Computed values

* AsSeCl (P3m1): r2SCAN+D3(BJ) (remark: without LO-TO splitting) ω$_{max}$(Γ) 281 1/cm
* HfSrO$_{3}$ (R-3, no. 148), +2% equibiaxial strain in (0001), other strain components zero: r2SCAN meta-GGA (remark: without LO-TO splitting) ω$_{max}$(Γ) 634 1/cm
* CoMg (P4/mmm, no. 123): DFT (PBEsol) (remark: without LO-TO splitting) ω$_{max}$(Γ) 314 1/cm
* AuZnBa$_{2}$ (P3m1, no. 156): r2SCAN meta-GGA phonon resistivity ρ$_{ph}$ perpendicular to c at T = 300 K 125.0 μΩ-cm, phonon-limited resistivity along the c axis at 300 K 97.75 μΩ-cm, electron-phonon mass enhancement parameter λ 0.654, electronic mean free path ℓ at 300 K 2.131 nm
* Al$_{3}$In$_{2}$AsSb$_{4}$ (R3m, no. 160): DFT (PBEsol) calculated band gap 0.00 eV
* InCuSr$_{2}$O$_{3}$Te (P4/nmm, no. 129): HISS+SOC calculated band gap 1.37 eV
* Cu$_{3}$BaO$_{4}$ (Cmmm, no. 65), +3% uniaxial strain parallel to [001]: sX-LDA (remark: doubtful) net magnetic moment μ 0.12 μB/atom
* SnCoMn$_{2}$ (F-43m, no. 216), uniaxial [111] strain of +2.4%, laterally clamped: r2SCAN meta-GGA average nearest-neighbor distance 2.686 Å, shortest center-to-vertex distance in the Sn coordination polyhedron 2.698 Å, longest Sn–neighbour distance in the first coordination sphere 2.739 Å